DFT results

rutile GeO2 in P42/mnm, vacancy of Ge, net spin 1 μB at charge -1 and 2 μB at charge -2, in a metastable form at charge -1 / DD-r2SCAN (remark: may be a broken-symmetry spin state) / (2−/−) level relative to the valence band maximum 2.02 eV / (2−/−) level's depth below the conduction band minimum 2.98 eV